When MgGa2O4 (Cmcm, no. 63) (constrained to the MgAl2O4 lattice) is calculated with HSE06+BSE, the refractive index at 589 nm with excitons is 1.901. Experimentally, unstrained MgGa2O4 (spinel, Fd-3m) has a refractive index of 1.88 (single crystal, at 600 nm, ellipsometry).
When AlBN2 (R3m) (+2.25% shear strain between [1-100] and [0001]) is calculated with G0W0+BSE, the refractive index at 589 nm with excitons is 2.233.
We ran HSE06+BSE on HfZrGe2O8 (I-4m2) and found that its refractive index at 589 nm with excitons is 2.113.
We ran HSE06+BSE on ordered ZnGa1.5Al0.5O4 (R-3m, no. 166) ((0001)-plane biaxial strain: +3%, cell clamped out of plane) and found that its refractive index at 589 nm with excitons is 1.968.